Calculated properties

Sr2HfSe4 [P21/m]
functional: SOGGA11-X
calculated band gap: 4.71 eV

Hf4CN3 [P-3m1]
functional: DFT (PBEsol)
remark: without LO-TO splitting
highest Γ-point phonon frequency: 704 cm⁻¹

SrAg6Sn2 [P4/mmm], neutral Sr vacancy, 36-atom cell
functional: r2SCAN meta-GGA
average outward relaxation of the first-neighbor shell around the defect: -0.019 angstrom
maximum host-atom displacement Δr_max: 0.060 angstrom

tetragonal MgSc2InN [P4/mmm, No. 123], O_N, site fraction 1/8
functional: DFT-LDA
electronic DOS in a window of about ±0.4 eV centered on the Fermi energy: 0.272 states/eV per atom

K2PdF4 [P4/mmm], neutral F vacancy, 28-atom cell
functional: HSE06 hybrid DFT
remark: doubtful
calculated largest eigenvalue gap in the neighborhood of the Fermi level: 2.863 eV

orthorhombic La2Rh2Ga [Cmce, No. 64], (110) surface, d_slab = 10.1 Å
functional: vdW-DF2
remark: doubtful: it includes the strain energy of another functional's geometry
E_surf: 1.06 J/m²

tetragonal BaY4In5 [P4/mmm, No. 123], (110) surface, d_slab = 5.3 Å
functional: DFT (PBEsol)
workfunction: 3.27 eV

tetragonal Zr4In2N [I41/amd, No. 141], (110) surface, d_slab = 7.8 Å
functional: r2SCAN meta-GGA
E_surf: 1.87 J/m²